Simulation summary

Q: What does rev-vdW-DF2//r²SCAN+rVV10 give for the reaction SiMe2(NMe2)2 → C6H17N2Si* + H* (by C-H scission; SiMe2(NMe2)2 = bis(dimethylamino)dimethylsilane) on clean (110) surface of molybdenum (1.12 nm² cell) (remark: not checked against measurements)?
A: The ΔE, separated reactants → adsorbed products, annealed surface is -2.43 eV.

Task: estimate the PBE0-D3(BJ)//ωB97X-D3(BJ) result for the gas-phase addition MoO2Br2 + H2O → MoO(OH)2Br2 (remark: not checked against measurements).
Answer: heat of reaction ΔH at 298 K 0.1 kJ mol⁻¹

Q: What does r²SCAN+rVV10 give for the removal of one surface atom as Ru(g) on initially bare Ru(0001), after adsorbing 4.0 F per nm² (0.76 nm² cell) (remark: not checked against measurements; an upper bound)?
A: The removal energy at the easiest site found, with any ligands taken from the surface is 7.80 eV.

Q: What does r2SCAN meta-GGA give for K migration by the interstitial mechanism in HfO2 (Pca21) (path: the lowest for long-range travel along one line, charge +1) (remark: a rival form or path lies close; not checked against measurements)?
A: The lowest principal value of the elastic dipole difference, saddle point minus orientation-averaged ground state (positive = expansive) is -14.2 eV, the intermediate principal component of the activation elastic dipole, saddle point minus orientation-averaged ground state (positive if it expands the crystal) is 4.4 eV and the largest principal value of the saddle-point elastic dipole tensor relative to the orientationally averaged ground-state dipole tensor (positive for lattice expansion) is 19.1 eV.

Task: estimate the rev-vdW-DF2 on r²SCAN+rVV10 geometries result for the reaction B-N + NH3 → B-NH2 + H-N of one molecule with one B-N bond in amorphous SiBCN with 8% H (modelled as Si28B24N54C8H10) (at one 1.45 Å bond picked as typical, with the attacked B bonded to 2 N and 1 C, and the leaving N to 1 B and 2 Si at angles of 104° and 116° to the bond) (remark: not checked against measurements; the glass is a bond-switching model; other bonds change too; this glass's gap and easiest reactions may be those of defects).
Answer: energy of the unreacted molecule adjacent to the bond vs. the isolated molecule and guest-free glass -1.31 eV

Q: What does ωB97M-V/SMD//B3LYP-D4 give for aq. H2O2 oxidation of Ga(OH)2(H2O)-NH2 (Ga-N bond, GaN cluster model) (3 further explicit waters, etchant at 1 mol/L, multistep oxidation) (remark: this method missed its lab check; probably too high, as this functional overestimates saddles with a long O-O bond; includes the metal's uptake of water; the metal may hold too few waters)?
A: The ΔG(TS2) vs. separated reactants (N–O forming, Ga–N and O–O breaking, H transfer, 25 °C) is 162.2 kJ mol⁻¹.

Task: estimate the r²SCAN+rVV10 result for the reaction O-MoCl4* + H2O + H2O → O-MoCl3(OH)* + HCl + H2O (co-reactant's ligand exchange; following O-H* + MoCl5 → O-MoCl4* + HCl; the grafted Mo is bonded to one O of the surface) on α-cristobalite SiO2(101) with 4.9 single silanols per nm² (1.63 nm² cell).
Answer: zero-point correction to the co-adsorption energy of both molecules before reaction 0.21 eV and ΔZPE of reaction (separated reactants → separated products) -0.05 eV

Task: estimate the PBEsol ΔSCF on r²SCAN+rVV10 geometries result for a surface Co atom (bonded to 9 Co, and to Cl of the adsorbate; level with the adsorbate-free surface's top heavy atom; one of 2 alike) beside reacted ClF3 (split into Cl (on Co) and 3 × F (on Co)) on pristine cobalt (0001) substrate (coverage 1.19 per nm²) (remark: its lab check passed, but had no case like this; its calibration, in a metal, may not carry over; other products may be lower; about the mean of a spin-split line).
Answer: Co 2p3/2 core-level binding energy relative to E_F (calibrated against one experimental peak) 778.09 eV

Q: What does LAK on r²SCAN geometries give for an O atom (bonded to 1 In and 3 Zn; 2.89 Å from the defect) at interstitial H (charge -1; as a hydroxyl; nearest metals Ga at 2.4 Å, In at 2.5 Å, Zn at 2.6 Å, In at 2.7 Å and Zn at 2.7 Å) in InGaZnO4 (amorphous, quench rate = 270 K/ps) (remark: such values missed their lab check; a learned potential made the glass; it may ionize in a larger cell; metals trap two of the electrons, and in HSE06 such forms are almost never as stable as charge +1; includes a lasting rearrangement of the glass)?
A: The nuclear quadrupole coupling constant C_Q of ¹⁷O is 2.00 MHz.

Q: What does ωB97M(2)//PBE0-D3(BJ) give for the gas-phase reaction ScCl3(OH2) → ScCl3 + H2O (remark: not checked against measurements)?
A: The bond dissociation enthalpy, ΔH_298 is 122.7 kJ mol⁻¹.

Q: What does r²SCAN on HSE06 geometries give for a C_O-N_O pair in β-Ga2O3 (charge 0, spin 1/2, on the O site with 3 Ga at a mean 1.87 Å and the O site with 3 Ga at a mean 1.87 Å, about Cs symmetry, nucleus: Ga with 4 O at 1.84 to 1.87 Å, 4.75 Å from the atom with the most spin, mean of 2 alike) (remark: this charge is never the stable one; the isotropic part lacks core polarization; in a test radical the isotropic part was over 25% off the all-electron value)?
A: The Fermi contact term for ⁶⁹Ga is 15.7 MHz and the Ga-69 dipolar hyperfine constant A_dip (A∥ = A_iso + 2A_dip) is 1.62 MHz.

Q: What does PBE0-D3(BJ)//ωB97X-D3(BJ) give for the electron-induced dipolar dissociation of gaseous Ge(SH)2 into Ge(SH)⁺ and SH⁻ (remark: not checked against measurements)?
A: The thermodynamic energy threshold E_thr at 0 K is 8.47 eV.

Q: What does ωB97M-V//ωB97X-D3(BJ) give for the dissociation of gaseous SiCl2(CO)⁺ into SiCl(CO) and Cl⁺ (remark: not checked against measurements)?
A: The dissociation energy (T = 0 K) is 8.09 eV.

Task: estimate the scalar-relativistic LDA result for the tin–platinum neutral-atom pair in isolation (lowest electronic state found, relative to the separate atoms) (remark: not checked against measurements).
Answer: pair potential V(r) at r = 0.9 Å 487.0 eV and pair potential V(r) at r = 1 Å 307.2 eV

Task: estimate the r2SCAN meta-GGA result for an O atom (bonded to 4 In; 3.86 Å from the defect) at interstitial H (charge -1; as a hydroxyl; nearest metals Zn at 2.5 Å, In at 2.5 Å, In at 2.5 Å, In at 2.7 Å and Zn at 2.9 Å) in amorphous In-Ga-Zn oxide (In:Ga:Zn = 4:2:3) (remark: such values missed their lab check; a learned potential made the glass; it may ionize in a larger cell; metals trap two of the electrons, and in HSE06 such forms are almost never as stable as charge +1).
Answer: nuclear quadrupole coupling constant C_Q of ¹⁷O -2.80 MHz and electric-field-gradient (EFG) asymmetry η 0.32

Q: What does ωB97M-V/SMD//B3LYP-D4 give for the aqueous SiH3-F + H2O reaction (Si–F cleavage assisted by HF) (3 further explicit waters, etchant at 1 mol/L, associative path) (remark: this method missed its lab check; the change with temperature is unreliable)?
A: The maximum Gibbs energy rise from the reactants or any minimum to a later transition state at 80 °C is 72.8 kJ mol⁻¹ and the log10 of the per-bond transition state theory rate in s⁻¹ at 80 °C in 1 M etchant is 2.1.

Q: What does ωB97M-V//ωB97X-D3(BJ) give for the gas-phase reaction BFI⁻ → BI⁻ + F (remark: not checked against measurements)?
A: The dissociation energy (T = 0 K) is 7.18 eV.

Q: What does non-spin-polarized r²SCAN+rVV10//rev-vdW-DF2 in VASP give for the reaction SiIOH* → SiOH* + I* on tetragonal MoSi2(112) (remark: the same calculation in rev-vdW-DF2 missed its lab check; these minima needn't be the lowest)?
A: The forward energy barrier measured from the nearest reactant-side minimum along the reaction path is 0.100 eV and the intrinsic reverse barrier from the local minimum adjoining the transition state on the product side is 0.526 eV.

Task: estimate the r²SCAN with HSE06 band edges result for Y on Ti's site in tetragonal BaTiO3 (P4mm) (in the growth that favours it most, with chemical potentials relative to the elements of -8.18 eV for Y and -8.88 eV for Ti) (remark: the perfect host is probably unstable at 0 K; not checked against measurements).
Answer: defect formation energy ΔH_D,q (q = -1, E_F = E_V) 1.90 eV and formation energy (E_F = E_g/2) 0.25 eV

Task: estimate the rev-vdW-DF2 result for the band of the rock of GeH2 bonded to Ge and Si (mixed with the rock of GeH2 bonded to Ge; motion of the slab's own bonds; one mode per cell) at the reacting site after the step Ge2H6(g) → Ge2H5* + H* (at neighbouring atoms of two dimers in one row (bare Si and bare Si)) on silicon (001) (clean, 2x1 reconstruction) (2.4 nm² cell) (remark: not checked against measurements; the product may have lower forms; less sure, as it couples to atoms that were held).
Answer: infrared intensity per cell for polarization perpendicular to the surface 0.0 km/mol

Q: What does r2SCAN meta-GGA give for the NbC(211) surface (Fm-3m) (15.6 Å slab, relaxed in the 1×1 cell, a cut that shares one atomic plane's atoms between the two sides, with C outermost on one side and Nb on the other, on the side cut with C outermost, for the C atom 0.45 Å below the outermost atom) (remark: may depend on the slab's thickness; r2SCAN probably overstates the clean faces' magnetism)?
A: The outward displacement from the ideal bulk position is 0.10 Å, the in-plane displacement from the bulk position is 0.28 Å, the partial charge from Bader analysis is -0.69 e and the d_min(C-C) is 1.327 Å.

Task: estimate the r²SCAN-D4//ωB97X-D3(BJ) result for the gas-phase dissociative ionization e⁻ + c-C3F6O → C3F5O (SMILES FC(F)(F)[C]1OC1(F)F) + F⁺ + 2 e⁻ (parent molecule: hexafluoropropylene oxide).
Answer: thermodynamic energy threshold E_thr at 0 K 22.45 eV

Q: What does PBEsol on rescaled r²SCAN geometries give for a substrate-free layer, 0.67 nm thick, parallel to the (010) plane of NiSi (Pnma) (4 atomic layers, with 3.5 O atoms/nm² adsorbed in an ordered layer on the top face, 300 K, current along [100]) (remark: not checked against measurements)?
A: The ballistic conductance per unit width G/W is 3.47 G₀/nm, the ballistic electrical conductance divided by cross-section area is 0.404 ×10¹⁵ S/m², the ballistic conductance per unit area relative to bulk is 0.617, the electrical conductivity normalized to the bulk value for the same constant relaxation time is 0.304 and the fraction of the adsorbate-free film's ballistic conductance along the same lattice direction is 0.586.

Task: estimate the HSE06 (partly with r²SCAN force constants) + T-matrix and Boltzmann transport result for H_i in InP (charge +1, no free-carrier scattering, 1e20 defects/cm³) (remark: the same calculation in r2SCAN missed its lab check on dopants that give free carriers; the defect's scattering is probably a little low; rough, as an atom is too loosely held to be harmonic).
Answer: LTC at 300 K with a 20 nm boundary MFP 3.88 W/m-K, LTC at 300 K with a 100 nm boundary MFP 8.21 W/m-K and LTC at 300 K with a 1000 nm boundary MFP 14.5 W/m-K

Q: What does optB88-vdW//rev-vdW-DF2 give for the dissociation of adsorbed SiCl into adsorbed Cl and Si on Si-terminated tetragonal WSi2(112) (remark: the same calculation in rev-vdW-DF2 missed its lab check)?
A: The activation energy from the adsorbed reactant is 0.35 eV.

Task: estimate the HSE06//r²SCAN+rVV10 result for the removal of one surface atom as H2O(g) on hydroxylated rutile SnO2(110), with 4.7 terminal OH and 4.7 bridging OH per nm², after adsorbing 4.7 HF per nm² (1.29 nm² cell) (remark: not checked against measurements; an upper bound; sensitive to the slab's thickness).
Answer: removal energy at the easiest site found, with any ligands taken from the surface 0.78 eV

Task: estimate the r²SCAN-D4//ωB97X-D3(BJ) result for the gas-phase dissociative electron attachment e⁻ + RuHF3 → RuF3 + H⁻ (remark: not checked against measurements; a ground state's spin is unsure).
Answer: thermodynamic energy threshold E_thr at 0 K 1.61 eV

Task: estimate the B2GP-PLYP-D3(BJ)//ωB97X-D3(BJ) result for the gas-phase dissociative ionization e⁻ + SnMe2(SiH3) → SnMe(SiH3)⁺ (rearranged) + CH3 + 2 e⁻ (remark: not checked against measurements).
Answer: thermodynamic energy threshold E_thr at 0 K 8.79 eV

Q: What does optB88-vdW//rev-vdW-DF2 give for the reaction SiFCH3(a) → SiCH3(a) + F(a) on IrSi(011), Si termination, b < a < c axis convention (remark: not checked against measurements)?
A: The ΔE_rxn (species adsorbed separately) is 0.08 eV.

Q: What does r2SCAN meta-GGA give for heavily sulfur-doped ZnO (P63mc, 6.25% of the oxygen replaced, 2.6×10²¹ dopant atoms/cm³) (periodic array of neutral dopants, at the undoped r2SCAN lattice, no spin-orbit coupling) (remark: not checked against measurements)?
A: The cell volume times rms matrix element of the dopant potential between conduction states separated by 0.60 Å⁻¹ and lying 1.05 eV from the band edge is 38 eV Å³.

Task: estimate the r²SCAN + T-matrix and Boltzmann transport result for C on Al's site in wurtzite AlN (P63mc) (charge -1, C relaxed off the site, no free-carrier scattering, 1e20 defects/cm³, averaged over directions) (remark: this method missed its lab check on dopants that give free carriers; the defect's scattering is probably a little low).
Answer: κ_L (300 K, defect IFC perturbation only) 178 W/m-K

Task: estimate the r²SCAN-D4//ωB97X-D3(BJ) result for the gas-phase ion-pair formation e⁻ + Mo(NtBu)Cl → Mo(NtBu)⁺ + Cl⁻ + e⁻ (remark: not checked against measurements).
Answer: thermodynamic energy threshold E_thr at 0 K 7.41 eV